Compound	Symmetry	Functional	Formation energy from the elements [eV atom⁻¹]
Sc3InN4	R-3m	PET-OMat-S (machine-learned potential)	-1.39